Within RPBE, pseudomorphic palladium on aluminum (110) (remark: the same calculation in r2SCAN+rVV10 missed its lab check on wetting) is found to have an energy released per atom on forming the first monolayer from free gas-phase atoms (positive if exothermic) of 4.52 eV and an energy of the substrate-capped first monolayer relative to the uncapped overlayer, per film atom of 0.06 eV.